According to rVV10, a sheet of NbFeS5 (P21/m) (1 layer) has a workfunction of 5.0 eV.

According to DFT (PBEsol), the (110) surface of Y5GaAl4 (P4/mmm) (10.1 Å film) has a workfunction of 3.3 eV.

According to hybrid DFT (HSE06), the (110) surface plane of WCu4Al3 intermetallic (P4/mmm, No. 123) (d_slab = 9.7 Å) has a workfunction of 4.4 eV.

According to DFT (r2SCAN), the (100) surface plane of yttrium bismuth telluride (Y4BiTe3) (I4/mmm, No. 139) (d_slab = 6.1 Å) has a workfunction of 3.4 eV.

At the WC+SOC level, the (100) surface of PdPtGe (P4/nmm) (9.6 Å film) shows a workfunction of 4.9 eV.

According to vdW-DF2, a (110)-cut slab of AgIn5 intermetallic (ca. 9 Å thick) has a workfunction of 3.9 eV.

At the DFT (r2SCAN) level, the (001) surface of Y3Se2S2 (C2/m) (13.6 Å film) shows a workfunction of 3.7 eV.

At the DFT-LDA level, a Ga3NAsSb(100) slab (Imm2, No. 44) (d_slab = 3.7 Å) shows a workfunction of 4.7 eV.

At the DFT (PBEsol) level, the (10-10) surface plane of cobalt silicide (Co3Si2) (P-3m1, No. 164) (d_slab = 9.7 Å) shows a workfunction of 4.7 eV.

At the HSEsol level, a (100)-cut slab of hafnium zirconium cobalt arsenide (HfZrCoAs) (thickness t ≈ 10 Å (ordered-cell indices), Sb substitution at the outermost As sites) shows a workfunction of 4.2 eV.

At the optB88-vdW level, a Nb3SiN(110) slab (Cmcm, No. 63) (d_slab = 12.5 Å) shows a workfunction of 4.0 eV.

According to hybrid DFT (HSE06), the (11-20) surface plane of Ti6Ta2Mo intermetallic (P-3, No. 147) (d_slab = 7.8 Å) has a workfunction of 3.6 eV.

According to DFT-LDA, the (110) surface of bcc Fe (Im-3m) (5.9 Å film) has a workfunction of 5.3 eV. In experiments on the (110) surface of Fe (Im-3m), the work function is 5.05 eV (bcc, single crystal, (110) face).

At the HSEsol level, the (11-20) surface of SrRu2O6 (P-31m) (10.5 Å film) (remark: doubtful: the run may have ended in a false, metastable or unconverged electronic or spin state) shows a workfunction of 5.3 eV.

According to BEEF-vdW, the (110) surface of Ti2NiAu (P4mm) (4.5 Å film) has a workfunction of 4.3 eV.

At the BEEF-vdW level, the (100) surface plane of hafnium titanium carbide (HfTi2C3) (I4/mmm, No. 139) (d_slab = 9.4 Å) shows a workfunction of 3.9 eV.